Simulation summary

| Formula | Case | Theory | Remark | Result |
|---|---|---|---|---|
| amorphous SiO2 with 4.1 OH per nm² | reaction O-[C3H9Si]* + Ru(EtCp)2 → O-Ru(EtCp)* + [C3H9Si]EtCp (Ru(EtCp)2 = bis(ethylcyclopentadienyl)ruthenium) at a full inhibitor layer of (diethylamino)trimethylsilane (bound by SiMe3(NEt2) + H* → SiC3H9* + C4H11N; 2.8 per nm²), 1.45 nm² cell, gas at 10 Pa | transition-state theory on ωB97M-V//r²SCAN+rVV10 | not checked against measurements; a structure isn't fully relaxed; from a constrained structure, not a true saddle; one patch of a glass that a learned potential made; the final products' energy is unknown; the slab has a lower form; with estimated vibrations | log10 of the net rate per site in s⁻¹, ignoring competing reactions (150 °C) -30.0; log10 of the net rate per site in s⁻¹, ignoring competing reactions (250 °C) -24.9; log10 of the net rate per site in s⁻¹, ignoring competing reactions (350 °C) -21.4 |
| amorphous HfO₂ surface with an OH density of 6.7 nm⁻² | reaction O-[C4H12NSi]* + HfCp(NMe2)3 → O-Hf(C5H5)(NMe2)2* + [C4H12NSi]NMe2 (HfCp(NMe2)3 = (cyclopentadienyl)tris(dimethylamido)hafnium) at a full inhibitor layer of bis(dimethylamino)dimethylsilane (bound by SiMe2(NMe2)2 + H* → SiC4H12N* + C2H7N; 1.7 per nm²), less one molecule per cell,, supercell area 1.19 nm², p_gas = 10 Pa | transition-state theory on optB88-vdW//r²SCAN+rVV10 | not checked against measurements; from a constrained structure, not a true saddle; one patch of a glass that a learned potential made; with estimated vibrations | log10 of the net rate per site in s⁻¹, ignoring competing reactions (150 °C) -17.5; log10 of the net rate per site in s⁻¹, ignoring competing reactions (250 °C) -12.8; log10 of the net rate per site in s⁻¹, ignoring competing reactions (350 °C) -11.4 |
| amorphous Al₂O₃ surface with an OH density of 7.2 nm⁻² | reaction WF6 → WF5* + F*, supercell area 1.11 nm², p_gas = 10 Pa | transition-state theory on r²SCAN+rVV10 | this method missed its lab check on sticking probabilities; a higher saddle may lie on the way; includes a surface proton's move; one patch of a glass that a learned potential made; other bonds change too; the product can fall back, so it assumes a further step that takes 1 s; the saddle may be that of another motion; the slab has a lower form | log10 of the net rate per site in s⁻¹, ignoring competing reactions (150 °C) -2.8; log10 of the net rate per site in s⁻¹, ignoring competing reactions (250 °C) -2.0; log10 of the net rate per site in s⁻¹, ignoring competing reactions (350 °C) -1.6; log10 of the net rate per site in s⁻¹, ignoring competing reactions (450 °C) -2.8 |
| pristine TiN(100) | reaction [C4H9S]* + Ru(EtCp)(dmpd) → dmpd* + [C4H9S]Ru(EtCp) (Ru(EtCp)(dmpd) = (2,4-dimethylpentadienyl)(ethylcyclopentadienyl)ruthenium) at a full inhibitor layer of butanethiol (bound by BuSH → C4H9S* + ½ H2; 5.6 per nm²), less one molecule per cell,, supercell area 1.78 nm², p_gas = 10 Pa | transition-state theory on optB88-vdW//r²SCAN+rVV10 | not checked against measurements; from a constrained structure, not a true saddle; its electronic state is in doubt; the final products' energy is unknown; the reference layer relaxed to a lower form; with estimated vibrations | log10 of the net rate per site in s⁻¹, ignoring competing reactions (150 °C) -62.5; log10 of the net rate per site in s⁻¹, ignoring competing reactions (250 °C) -50.8; log10 of the net rate per site in s⁻¹, ignoring competing reactions (350 °C) -42.9 |
| amorphous Si₃N₄ surface with 4.3 NH₂ nm⁻² and 4.3 NH nm⁻² | reaction N-H* + Ru(C6H6)(chd) → N-Ru(C6H6)(chd·H)* (Ru(C6H6)(chd) = (benzene)(1,3-cyclohexadiene)ruthenium) at a full inhibitor layer of acetylacetone (enol) (bound by Hacac + NH2* → C5H7O2* + NH3; 3.4 per nm²), supercell area 1.16 nm², p_gas = 10 Pa | transition-state theory on HSE06-D3(BJ)//r²SCAN+rVV10 | not checked against measurements; from a constrained structure, not a true saddle; its edge-sharing tetrahedra may be unusually reactive; one patch of a glass that a learned potential made; the final products' energy is unknown; the slab has a lower form; with estimated vibrations | log10 of the net rate per site in s⁻¹, ignoring competing reactions (150 °C) -69.5; log10 of the net rate per site in s⁻¹, ignoring competing reactions (250 °C) -56.4; log10 of the net rate per site in s⁻¹, ignoring competing reactions (350 °C) -47.4 |
| clean Cu(111) | reaction SiPh(OMe)3 → SiPh(OMe)2* + OMe* (SiPh(OMe)3 = trimethoxy(phenyl)silane), supercell area 1.48 nm², p_gas = 10 Pa | transition-state theory on optB88-vdW//r²SCAN+rVV10 | r2SCAN+rVV10 missed its lab check on sticking probabilities; the product can fall back, so it assumes a further step that takes 1 s | log10 of the net rate per site in s⁻¹, ignoring competing reactions (150 °C) -13.3; log10 of the net rate per site in s⁻¹, ignoring competing reactions (250 °C) -13.7; log10 of the net rate per site in s⁻¹, ignoring competing reactions (350 °C) -14.0; log10 of the net rate per site in s⁻¹, ignoring competing reactions (450 °C) -14.1 |
| bare Mo(110) | reaction Mo(PhEt)2 → C16H19Mo* + H* (by C-H scission; Mo(PhEt)2 = bis(ethylbenzene)molybdenum) at a full inhibitor layer of butanethiol (bound by BuSH → C4H9S* + ½ H2; 5.9 per nm²), 1.54 nm² cell, gas at 10 Pa | transition-state theory on optB88-vdW//r²SCAN+rVV10 | not checked against measurements; a structure isn't fully relaxed; from a constrained structure, not a true saddle; the final products' energy is unknown; the inhibitors move aside, over an unknown barrier; with estimated vibrations | log10 of the net rate per site in s⁻¹, ignoring competing reactions (150 °C) -47.9; log10 of the net rate per site in s⁻¹, ignoring competing reactions (250 °C) -39.2; log10 of the net rate per site in s⁻¹, ignoring competing reactions (350 °C) -33.2 |
| clean W(110) | reaction Mo(NMe2)4 → Mo(NMe2)3* + NMe2* (Mo(NMe2)4 = tetrakis(dimethylamido)molybdenum) at a full inhibitor layer of aniline (bound by aniline → C6H6N* + ½ H2; 2.0 per nm²), supercell area 1.48 nm², p_gas = 10 Pa | transition-state theory on optB88-vdW//r²SCAN+rVV10 | not checked against measurements; a product has no bond to the surface, and might desorb; its electronic state is in doubt; the product can fall back, so it assumes a further step that takes 1 s; with estimated vibrations | log10 of the net rate per site in s⁻¹, ignoring competing reactions (150 °C) -19.6; log10 of the net rate per site in s⁻¹, ignoring competing reactions (250 °C) -17.7; log10 of the net rate per site in s⁻¹, ignoring competing reactions (350 °C) -17.6 |
| bare Ru(0001) | reaction [C6H17N2Si]* + Ta(NMe2)5 → NMe2* + [C6H17N2Si]Ta(NMe2)4* (Ta(NMe2)5 = pentakis(dimethylamido)tantalum) at a full inhibitor layer of bis(dimethylamino)dimethylsilane (bound by SiMe2(NMe2)2 → SiC6H17N2* + ½ H2; 1.9 per nm²), less one molecule per cell,, 1.57 nm² cell, gas at 10 Pa | transition-state theory on r²SCAN+rVV10 | not checked against measurements; a structure isn't fully relaxed; from a constrained structure, not a true saddle; the final products' energy is unknown; with estimated vibrations | log10 of the net rate per site in s⁻¹, ignoring competing reactions (150 °C) -29.5; log10 of the net rate per site in s⁻¹, ignoring competing reactions (250 °C) -25.1; log10 of the net rate per site in s⁻¹, ignoring competing reactions (350 °C) -22.2 |